Simulation summary

Within revPBE, Y2CaSe4 (Fd-3m) is found to have a hole conductivity effective mass (directional harmonic mean) of 0.729 mₑ.
hexagonal LiNbO2 (P6_3/mmc) (+0.5% biaxial strain in the (0001) plane) was studied in HSE06@PBE, where its computed direct gap E_g,dir equals 2.343 eV.
Within DFT-PBEsol, hexagonal Fe7Mo (P-6m2) (at 4 GPa) is found to have a N(E) within ~0.2 eV of E_F of 1.150 states/eV per atom.
Within DFT-PBE, rhombohedral CrCdTe2 (R3m) (on the lattice of CrMnTe2) is found to have a N(E) within ~0.2 eV of E_F of 0.480 states/eV per atom, an average Fermi velocity of 3.574 10⁵ m/s, a DOS spin polarization near E_F of 100 % and a max. atomic spin moment m_s of 3.639 Bohr magnetons.
Nb2CGa MAX phase was studied in DFT-PBEsol, where its lowest Γ-point phonon frequency excluding acoustic modes (imaginary reported as negative) equals 83.12 1/cm.
Within DFT-PBE, orthorhombic SnFeGe (Ima2) (spins ferromagnetic) is found to have a N(E) within ~0.4 eV of E_F of 0.563 states/eV per atom, a DOS spin polarization near E_F of -25.06 % and a max. atomic spin moment m_s of 1.414 Bohr magnetons.
Within DFT-PBEsol, trigonal K2AgI3 (P-3m1) is found to have a compression modulus of 20 GPa.
Ba2TiSnO6 (Pmm2) (+1% biaxial strain in the (010) plane) was studied in DFT-HSE06, where its computed direct gap E_g,dir equals 4.012 eV.
monoclinic Mg5ZnO6 (C2/m) was studied in DFT-PBEsol, where its volume equals 9.4 Å^3/atom.
monoclinic Ta2TiVB4 (P2/m) was studied in DFT-PBE (remark: doubtful: it includes the strain energy of another functional's geometry), where its E_f equals -0.52 eV per atom.
orthorhombic ordered W0.5Mo0.5N (Pmm2) was studied in WC, where its N(E) within ~0.2 eV of E_F equals 0.503 states/eV per atom and its average Fermi velocity equals 5.693 10⁵ m/s.
Cd3Zn3S5Se (Cm) (-0.5% biaxial strain in the (001) plane) was studied in DFT-PBEsol, where its hole conductivity effective mass (directional harmonic mean) equals 0.327 mₑ, its E_strained − E_unstrained equals 0.438 meV per atom and its average of the two in-plane principal stresses (tension taken as positive) equals -0.525 GPa.
orthorhombic ordered AlP0.25Sb0.75 (Pmm2) was studied in DFT-PBEsol, where its hole conductivity effective mass (directional harmonic mean) equals 0.332 mₑ.
MgCu2SnS4 (I-4) was studied in optB88-vdW, where its hole conductivity effective mass (directional harmonic mean) equals 0.296 mₑ.
monoclinic ordered Ge1.5Si1.5N4 (C2) (+1% biaxial strain in the (010) plane) was studied in DFT-PBE, where its E_strained − E_unstrained equals 1.978 meV per atom and its average of the two in-plane principal stresses (tension taken as positive) equals 3.106 GPa.
Cu3Pt (Fm-3m) was studied in DFT-r2SCAN, where its volume equals 12.6 Å^3/atom.